Calculated properties

When Pt_Pb in rock-salt lead monoselenide (substitution level 1/16) is calculated with optB88-vdW (remark: doubtful), the net spin magnetic moment per cell is 0.342 μ_B and the largest local spin magnetic moment μ_spin is 0.093 μ_B. When neutral v_Hf in HfPTe [C2/m, #12] (30-atom simulation cell) is calculated with r²SCAN, the density of electronic states g(E) within roughly 0.4 eV on either side of the Fermi level is 0.309 states/eV per atom. When a (100)-cut slab of Mg₂TaN₃ (magnesium tantalum nitride) (thickness ≈ 10 Å, indexed as {11-20} in the underlying hexagonal cell) is calculated with r²SCAN, the VBM depth below vacuum is 4.86 eV. We ran r²SCAN on neutral v_B in Ir₃B₂ (iridium boride) [Fdd2, #43] (30-atom simulation cell) and found that its mean outward displacement of first-shell atoms from the defect site is -0.039 Å and its maximum change in position of a host atom is 0.107 Å. We ran r²SCAN on the (001) surface plane of Ce-Ru-Sn compound CeRuSn [C2/m, #12] (d_slab = 19.2 Å) and found that its γ_surf is 1.22 J/m². We ran GW (G₀W₀@r2SCAN) on the ordered Mg₂Si₀.₂₅Sn₀.₇₅ (111) surface [Pm3̄m, #221] (d_slab = 3.8 Å) and found that its calculated lowest direct bandgap is 1.222 eV. When the (101̄0) surface plane of Ti-Ta-Sn compound Ti₃TaSn₂ [P3̄m1, #164] (d_slab = 4.0 Å) is calculated with r²SCAN, the γ_surf is 1.77 J/m². We ran HSE06 on Ca_Mg (site 2 of 2) in magnesium selenide (MgSe) [Pmmn, #59] (substitution level 1/24) and found that its lattice parameter a is 4.245 Å, its b lattice parameter is 13.07 Å, its unit-cell parameter c is 6.216 Å, its ⟨d_NN⟩ (dopant site, 4-fold coordination) is 2.808 Å and its ΔV/V (per-atom volumes) is 1.156 %.